Calculated properties

Compound; Space group; Case; Functional; Remark; Result
α-quartz SiO2; P3221; Ge on Si's site next to interstitial K, charge +1, atom: O with 1 Si at 1.63 Å, 1 Ge at 1.75 Å and 1 K at 2.86 Å, 1.8 Å from the defect; HSE06 ΔSCF on r²SCAN geometries; such values missed their lab check; core-level O 1s binding-energy shift (relative to the perfect crystal) 0.79 eV
InGaZnO4 (amorphous, quench rate = 270 K/ps); -; "O atom (neighbours Ga at 1.90 Å (which has 4 O), Ga at 1.95 Å (4 O), Zn at 2.09 Å (4 O), In at 2.27 Å (2 O); 2.98 Å from the defect) at an O vacancy holding one H (charge -1; as H on metal; the missing O was bonded to 2 In and 2 Zn; nearest metals Zn at 1.7 Å, Zn at 1.9 Å, In at 2.7 Å, In at 2.7 Å and Ga at 3.2 Å)"; HSE06 ΔSCF on r²SCAN geometries; "not checked against measurements; a learned potential made the glass; metals trap two of the electrons, and in HSE06 such forms are almost never as stable as charge +1; includes a lasting rearrangement of the glass; without the cell's charged background, about 0.2 eV higher per unit of positive charge"; core-level O 1s binding-energy shift (relative to its element's mean in the defect-free film) 0.81 eV
TiN(001)/a-HfO2/TiN(001) (+5.2 O/nm²); -; "O atom (bonded to 3 Hf at 2.05 to 2.09 Å; 4.1 Å into the amorphous HfO2 from the electrode's outer plane) in a stack"; LAK ΔSCF on r²SCAN geometries; "atoms' shifts narrowly missed their lab check; one small model of the interface; the stack has a lower, rebuilt form; the shift's zero is unsure by a few tenths of an eV"; core-level O 1s binding-energy shift (relative to the mean line 3 to 5.5 Å from the metal in the amorphous HfO2) -0.11 eV
pristine NiAl (110) facet; -; O atom (bonded to C and Si) of intact adsorbed Si(OEt)4, surface coverage 1.08 nm⁻²; RPBE ΔSCF on r²SCAN+rVV10 geometries; "not checked against measurements; partly dissociated, with a bond stretched by over 18%; the hole is probably overscreened in this small cell"; core-level O 1s binding-energy shift (relative to O bonded to C and Si in gaseous Si(OEt)4, after adding the adsorbate-free surface's work function) -0.70 eV